[transition-state theory on r2SCAN+rVV10] amorphous HfO2 film surface with an areal OH density of 6.7/nm², reaction [C6H5FN]* + HfCl4 → Cl* + [C6H5FN]HfCl3 at a full inhibitor layer of FC6H4NH2 (bound by FC6H4NH2 + OH* → C6H5NF* + H2O; 3.3 per nm²), at a gas pressure of 10 Pa, in a 1.19 nm² simulation cell (remark: not checked against measurements; from a constrained structure, not a true saddle; one patch of a glass that a learned potential made; the constraint may raise the top; with estimated vibrations): log10 of the pre-exponential factor for the reaction from the adsorbed state in s⁻¹ at 250 °C = 13.1, log10 of the rate constant from the adsorbed state in s⁻¹ at 250 °C = 6.8
[transition-state theory on r2SCAN+rVV10] clean Ru(0001), reaction Ru(tmm)(CO)3 → C7H5O3Ru* + H* (by C-H scission; Ru(tmm)(CO)3 = tricarbonyl(trimethylenemethane)ruthenium) at a full inhibitor layer of 1-octanethiol (bound by OctSH → C8H17S* + ½ H2; 5.7 per nm²), less one molecule per cell,, at a gas pressure of 10 Pa, in a 1.57 nm² simulation cell (remark: not checked against measurements; a higher saddle may lie on the way; from a constrained structure, not a true saddle; the inhibitors move aside, over an unknown barrier; the reference layer relaxed to a lower form; the top may be a constrained point on the way into the layer; with estimated vibrations): log10 of the pre-exponential factor for the reaction from the adsorbed state in s⁻¹ at 250 °C = 12.1, log10 of the rate constant from the adsorbed state in s⁻¹ at 250 °C = -2.6
[transition-state theory on r2SCAN+rVV10] clean Cu(111), reaction SiH3(NSi2H6) → SiH3* + NSi2H6* at a full inhibitor layer of aniline (bound by aniline → C6H6N* + ½ H2; 5.4 per nm²), at a gas pressure of 10 Pa, in a 1.48 nm² simulation cell (remark: not checked against measurements; from a constrained structure, not a true saddle; the top may be a constrained point on the way into the layer; with estimated vibrations): log10 of the pre-exponential factor for the reaction from the adsorbed state in s⁻¹ at 250 °C = 12.1, log10 of the rate constant from the adsorbed state in s⁻¹ at 250 °C = -33.4
[transition-state theory on r2SCAN+rVV10] bare TiN(100), reaction [C5H7O2]* + WF6 → F* + [C5H7O2]WF5* at a full inhibitor layer of acetylacetone (enol) (bound by Hacac → C5H7O2* + ½ H2; 3.4 per nm²), less one molecule per cell,, 1.78 nm² cell, gas at 10 Pa (remark: not checked against measurements; from a constrained structure, not a true saddle; its electronic state is in doubt; the adsorbed precursor is ionized, so this holds only at about one per cell; with estimated vibrations): log10 of the pre-exponential factor for the reaction from the adsorbed state in s⁻¹ at 400 °C = 10.9, log10 of the rate constant from the adsorbed state in s⁻¹ at 400 °C = 7.8
[transition-state theory on r2SCAN+rVV10] bare W(110), reaction [C4H9S]* + Mo(NMe2)4 → NMe2* + [C4H9S]Mo(NMe2)3 (Mo(NMe2)4 = tetrakis(dimethylamido)molybdenum) at a full inhibitor layer of butanethiol (bound by BuSH → C4H9S* + ½ H2; 6.1 per nm²), 1.48 nm² cell, gas at 10 Pa (remark: not checked against measurements; a structure isn't fully relaxed; an inhibitor lifts off the surface, over an unknown barrier; from a constrained structure, not a true saddle; its electronic state is in doubt; with estimated vibrations): log10 of the pre-exponential factor for the reaction from the adsorbed state in s⁻¹ at 250 °C = 8.6, log10 of the rate constant from the adsorbed state in s⁻¹ at 250 °C = -67.4